oxygen vacancy with 2 incorporated hydrogen atoms near the interface of amorphous SiO2 on amorphous InGaZnO4, at a depth of 2.2 Å in amorphous InGaZnO4 from interface 2
functional: DFT-r2SCAN
remark: one site in one model; one charge is only metastable; the glass itself may hold the carrier; the passivant doesn't stay bonded at the defect; a nearby site is lower; a lower state of another sort isn't counted; includes a wider rearrangement of the stack; an unsure charge correction; the same calculation in HSE06 missed its lab check
thermodynamic transition level ε(+4/+2) relative to the valence band maximum of amorphous InGaZnO4: 1.91 eV

an O vacancy with added NH near the interface of amorphous Al2O3 on amorphous InGaZnO4, 0.6 Å into the amorphous Al2O3 from interface 1
functional: DFT-HSE06
remark: one site in one model; the passivant doesn't stay bonded at the defect; its depth differs with its charge; this method missed its lab check
thermodynamic transition level ε(+1/0) relative to the valence band maximum of amorphous InGaZnO4: 1.25 eV

Ga vacancy near the interface of amorphous HfO2 on amorphous InGaZnO4, at a depth of 1.0 Å in amorphous InGaZnO4 from interface 1
functional: TASK
remark: one site in one model; the glass itself may hold the carrier; includes a wider rearrangement of the stack; an unsure charge correction; a broken-symmetry spin state; the same calculation in HSE06 missed its lab check
thermodynamic transition level ε(+4/0) relative to the valence band maximum of amorphous InGaZnO4: 0.28 eV